Simulation summary

substitutional Si on the C site near the SiO2/4H-SiC(1-100) interface, in 4H-SiC, d = 0.7 Å from interface 1, site CN = 4 (Si) | r2SCAN (remark: one site in one model; includes a wider rearrangement of the stack; the same calculation in HSE06 missed its lab check) | defect level (+2/+1) above EV of 4H-SiC 0.19 eV
(-111) facet of monoclinic HfO2 hydroxylated to 2.3 terminal and 2.3 bridging OH sites per nm², band of the Hf-O stretch of O bonded to two Hf (one mode per cell) at the reacting site after the step O-H* + O-HfCl3* → (O)2HfCl2* + HCl (earlier: HfCl4 binds at O-H and loses Cl as HCl), simulation cell of 1.3 nm² | PBEsol (remark: not checked against measurements; the product may have lower forms; less sure, as it couples to atoms that were held) | infrared intensity per cell for polarization perpendicular to the surface 19 km/mol
β-Ga2O3:Lu (C2/m) with [Lu] = 1.6×10²¹ cm⁻³ (4.17% of the Ga sites), neutral dopant in a periodic supercell, site coordinated by 6 O, undoped r2SCAN lattice parameters, Cs site symmetry, without SOC | HSE06 on r2SCAN geometries (remark: not checked against measurements) | ΔEV on doping (host-core aligned) -0.019 eV | retained spectral weight at the valence band maximum (VBM) 97 % | Lu contribution to the valence band maximum 0.2 % | shift of the conduction band minimum on doping, referenced to the host atomic cores 0.131 eV | spectral weight retained by the conduction band edge 96 % | percentage contribution of lutetium to the conduction band minimum (CBM) 1.1 %
MgF2(110) facet, ligand transfer F* + HCOOH → HCOO* + HF, which hands HCOO to a top Mg atom (originally bonded to 5 F), cell area 1.58 nm² | transition-state theory on HSE06-D3(BJ)//r2SCAN+rVV10 (remark: r2SCAN+rVV10 missed its lab check on barriers; a lower path may exist) | log10 of the pseudo-first-order rate constant in s⁻¹ per free site, from the gas at 1 Torr and 350 °C 1.9 | log10 of the surface reaction rate constant in s⁻¹ at 150 °C, from the adsorbed state -2.7 | log10 of the surface reaction rate constant in s⁻¹ at 250 °C, from the adsorbed state 0.2 | log10 of the surface reaction rate constant in s⁻¹ at 350 °C, from the adsorbed state 2.2